Computed values

1. CrMnAs (space group P6̄2m): r²SCAN V/N 15.8 Å3/atom
2. Y3OsO7 (space group C2221): r²SCAN magnetic moment 0.00 μB/atom
3. YSbO₄ (space group P1̄): r2SCAN shifted to the HSE06 gap direct-transition absorption onset at α = 1 × 10⁴ cm⁻¹ 4.59 eV, calculated absorption onset relative to the band gap 0.25 eV, direct-transition absorption onset at α = 10 × 10⁴ cm⁻¹ 5.33 eV, direct-transition absorption coefficient α(589 nm) 0.00 per μm, ideal solar cell efficiency for a 0.5 μm thick absorber with direct absorption only 0.0 %
4. CsRb2U2O7 (space group Cmcm): r2SCAN+U spin contribution to the total magnetic moment with SOC 0.94 μB per formula unit
5. MgHfZr₂ (space group P4/mmm): r²SCAN unscreened plasma energy of the conduction electrons 3.96 eV, unscreened plasma energy (minimum over polarisation directions) 3.46 eV, energy of the lowest plasmon mode 15.46 eV, quasi-static Q_LSPR (−ε1/ε2) at 633 nm 0.23, fraction of incident sunlight absorbed by an opaque specimen 38 %, T_vis of a 10 nm film 22 %
6. CuFeO₃ (space group R3̄): r2SCAN+U minimum iron–oxygen bond distance d_min 1.93 angstrom, minimum copper–oxygen bond distance d_min 1.97 angstrom
7. TlAgOsCl₆ (space group C2): r2SCAN+rVV10 average net Bader charge per Tl atom 0.79 e, average net Bader charge per Ag atom 0.62 e, average net Bader charge per Os atom 1.52 e, average net Bader charge per Cl atom -0.49 e
8. neodymium oxide bromide (space group P4/nmm): r²SCAN DOS effective mass md* of the conduction band 1.3 mₑ, conduction band effective density of states Nc at 300 K 3.8e+19 cm^-3, energy difference between the first and second conduction bands 0.00 eV, effective mass of holes 2.0 mₑ, hole DOS mass mdh 2.5 mₑ, effective valence band density of states (300 K) 1e+20 cm^-3
9. BaBi5 (space group Cmmm): r2SCAN+rVV10 interband ε2 at 0.5 eV 98, interband ε2 at 0.75 eV 67, interband ε2 at 1 eV 48, interband ε2 at 1.25 eV 40, interband ε2 at 1.5 eV 28, interband ε2 at 2 eV 27
10. RbSb3Se5 (space group P21/c): HSE06 calculated bandgap energy 1.75 eV
11. Ta3Nb2W3 (space group Immm): r²SCAN elastic shear modulus 63.4 GPa, Young's modulus 174 GPa, Poisson's ratio (μ) 0.37, volumetric mass density 15.6 g/cm3, hydrostatic bulk modulus 231 GPa, universal anisotropy 0.34
12. Y₆P₃TeS₂ (space group C2/m): r²SCAN formation energy per atom -2.00 eV/atom
13. Mg₅Au₆Al (space group Immm): r²SCAN V/N 17.2 Å3/atom
14. Rb₂LiAlF₆ (space group R3̄m): r2SCAN+SOC valence-band spin splitting 0.00 meV, k-linear spin-splitting coefficient of the valence band 0.00 eV Å, spin-orbit-induced spin splitting in the conduction band 0.00 meV, k-linear conduction-band spin-splitting coefficient 0.00 eV Å
15. Gd₃OSF₅ (space group Pm): r²SCAN minimum gadolinium–oxygen bond distance d_min 2.26 angstrom, minimum gadolinium–fluorine bond distance d_min 2.30 angstrom, minimum gadolinium–sulfur bond distance d_min 2.89 angstrom
16. BaAuAl2 (space group Cmcm): r²SCAN interband ε2 at 0.5 eV 45, interband ε2 at 0.75 eV 33, interband ε2 at 1 eV 22, interband ε2 at 1.25 eV 20, interband ε2 at 1.5 eV 15, interband ε2 at 2 eV 13
17. Na₂Rh₂SnO₆ (space group C2/m): r²SCAN formation energy per atom -1.48 eV/atom
18. BaMnO₂At (space group Cmcm): HSE06 largest unsigned sphere-projected magnetic moment among manganese sites 3.25 μ_B
19. Na3Tl3CaI8 (space group R-3m): r2SCAN+rVV10 minimum calcium–iodine bond distance d_min 3.15 angstrom, minimum sodium–iodine bond distance d_min 3.20 angstrom, minimum thallium–iodine bond distance d_min 3.47 angstrom
20. AcRhSnO6 (space group P-31c): r²SCAN occupation n_5s per Sn atom 0.6, occupied Sn 5s band centre relative to EF -6.62 eV, occupation n_5p per Sn atom 0.8, occupied Sn 5p band centre relative to EF -4.46 eV, occupation n_2p per O atom 4.8, occupied O 2p band centre relative to EF -3.05 eV
21. RbCrW₂O₈ (space group P3̄m1): r2SCAN+U electron effective mass 3.20 mₑ
22. NdPtSn (space group P6̄2m): r²SCAN position of the reflectivity dip 500 nm, reflectance at the dip minimum 43 %
23. ScAu₂Zn₂Ga₂ (space group R3̄m): r²SCAN formation energy per atom -0.42 eV/atom
24. Co2Mn3S8 (space group C2/m): r²SCAN minimum cobalt–sulfur bond distance d_min 2.27 angstrom, minimum manganese–sulfur bond distance d_min 2.32 angstrom